{"formula": "reaction Ti(cyclo[CCHCHCHCH])Cl3* → TiCl3* + cyclo[CCHCHCHCH]* on Si-terminated C54-TiSi2(111)", "xc": "harmonic transition-state theory on rev-vdW-DF2", "remark": "this method missed its lab check on barriers", "log10 of the forward rate constant in s⁻¹ (200 °C)": 1.7, "log10 of the forward rate constant in s⁻¹ (300 °C)": 3.7, "log10 of the forward rate constant in s⁻¹ (400 °C)": 5.1}